Computed values

crystal	symmetry	case	functional	remark	result
SrOs2O6	P-31m, No. 162	-	DFT-r2SCAN	-	incompressibility 104 GPa
Zn4Se3Te	I-42m	-	DFT-r2SCAN	-	harmonic average of the effective mass of holes over crystal directions 0.267 m_e; shear modulus (VRH average) 29.36 GPa; Hill-averaged Young's modulus 75.99 GPa; elastic constant C11 86.16 GPa; elastic constant C12 49.18 GPa; elastic constant C13 49.29 GPa
AlIn3NPAs2	Pmm2, No. 25	-	DFT-r2SCAN	-	average volume per atom 22.7 Å³ per atom
SrZn2	P6_3/mmc, No. 194	-	DFT-HSE06	doubtful: it includes the strain energy of another functional's geometry	E_form -0.14 eV/atom
K2CdSbH(010) slab	P2_1/m, No. 11	9.6-Å-thick slab	DFT-PBEsol	-	EA 2.03 eV
La2MnRh3Sb4	P-4m2, No. 115	neutral Sb(Rh) (4-fold site), supercell size: 30 atoms, reference: pure elements	DFT-PBEsol	-	defect formation enthalpy ΔHf 2.00 eV
MgZrCo2(110) slab	Fm-3m, No. 225	6.5-Å-thick slab	DFT-HSE06	-	mean density of states in a window of roughly ±0.2 eV centred on EF 0.635 states/eV per atom
ordered MnCoSi0.5Ge0.5(11-20) slab	P-6m2, No. 187	4.0-Å-thick slab	DFT-HSE06	doubtful: the k-mesh, or the interpolation on it, may be too coarse	electron work function 4.48 eV
Sr2MgIr3Sb4	P-4m2, No. 115	neutral V(Sb) (site 1 of 3), supercell size: 30 atoms	DFT-HSE06	-	mean density of states in a window of roughly ±0.4 eV centred on EF 0.438 states/eV per atom
B2 VRu	Pm-3m, No. 221	Mn(V), 25% Mn doping	DFT-r2SCAN	-	spin polarisation in the vicinity of the Fermi level 51.33 %; net magnetic moment of the simulation cell (spin only) 5.307 μ_B; largest local spin magnetic moment μ_spin 3.637 μ_B
MgAs2	I4_122, No. 98	Sc(Mg), site fraction 1/8	DFT-r2SCAN	-	ΔE_sub -0.02 eV
cubic CaSiO3 perovskite	Pm-3m	Ru substituting for Si, 1 in 7	r2SCAN+rVV10	-	net magnetic moment of the simulation cell (spin only) 2 μ_B; largest local spin magnetic moment μ_spin 1.137 μ_B
GeSeTe	C2/m, No. 12	-	rVV10	-	average volume per atom 29.9 Å³ per atom
In3Al4AsSb6	Cm, No. 8	-	rev-vdW-DF2	-	theoretical E_LUMO − E_HOMO 0.000 eV
HfNbWC3(11-20) slab	P3m1, No. 156	9.5-Å-thick slab	r2SCAN+D3(BJ)	-	E_surf 3.46 J/m^2
ZrIrCo4	F-43m	neutral Ir vacancy, 24-atom cell	PBEsol+DMFT	-	maximum dynamically screened moment of a d shell in the paramagnetic state 0.691 μ_B; instantaneous d-shell moment (maximum over sites) 1.566 μ_B
delafossite PtCoO2	-	Mg(Co), site fraction 1/7	BEEF-vdW	-	mean density of states in a window of roughly ±0.4 eV centred on EF 0.387 states/eV per atom
Hf3TiP5	Cm, No. 8	-	DFT-r2SCAN	-	E_form -1.16 eV/atom
ordered Mg0.2Cd0.8S0.6Te0.2Se0.2	Pm, No. 6	-	DFT-r2SCAN	-	electron effective mass 0.16 m_e
ordered SbTeSe0.5S0.5	P-1, No. 2	-	HISS	doubtful: this method may have relaxed the cell to another structure than the given one	average volume per atom 32.8 Å³ per atom
epsilon-iron monosilicide	P2_13, No. 198	Ir(Si), 6.25% Ir doping	DFT (LDA)	doubtful: the moment doesn't fit the electron count, so bands are partly filled on this k-mesh	net magnetic moment of the simulation cell (spin only) 8.765 μ_B; largest local spin magnetic moment μ_spin 1.508 μ_B
dicobalt boride	I4/mcm, No. 140	In(Co), site fraction 1/16	DFT-PBEsol	-	mean density of states in a window of roughly ±0.4 eV centred on EF 0.979 states/eV per atom; spin polarisation in the vicinity of the Fermi level -42.66 %; net magnetic moment of the simulation cell (spin only) 12.32 μ_B; largest local spin magnetic moment μ_spin 1.282 μ_B
MgMo3S4	P-1, No. 2	Sb(S) (site 3 of 4), site fraction 1/16	r2SCAN+SOC	-	theoretical largest energy gap near the Fermi level 1.119 eV; theoretical E_LUMO − E_HOMO 0.000 eV
Rb2AgAsS4	P-1, No. 2	-	B3LYP	-	theoretical largest energy gap near the Fermi level 3.067 eV; theoretical E_LUMO − E_HOMO 3.067 eV
CoTiRhSe4(010) slab	Cm, No. 8	5.2-Å-thick slab	DFT-r2SCAN	-	total magnetic moment per atom 0.38 Bohr magnetons per atom
ZrIrPtZn	I-4m2, No. 119	Nb(Zr), site fraction 1/8	DFT-PBEsol	-	mean density of states in a window of roughly ±0.4 eV centred on EF 0.327 states/eV per atom
Sc4Hf3TaN8	R-3m, No. 166	Mo(Hf), site fraction 1/6	DFT-HSE06	-	ΔE_sub 2.86 eV
WTiC2(10-10) slab	P31m, No. 157	5.9-Å-thick slab	DFT-HSE06	doubtful: it includes the strain energy of another functional's geometry	E_surf 2.36 J/m^2
PbSn3SeS3	Cm	-	rev-vdW-DF2	-	electron effective mass 0.22 m_e
Ba2Ca2SbBiS	I4mm	(100) surface, 5.2 Å film	DFT-PBEsol	-	theoretical band gap 1.20 eV
ordered Sn0.4Ge0.2Si0.4	C2/m, No. 12	-	MACE-MPA-0 (machine-learned potential)	-	frequency of the lowest Γ-point optical mode (negative values denote imaginary frequencies) 43.60 cm^-1
RbVN2	Fd-3m, No. 227	neutral v(N), supercell size: 32 atoms	PBE0	doubtful	net magnetic moment of the simulation cell (spin only) 0.500 μ_B; largest local spin magnetic moment μ_spin 0.096 μ_B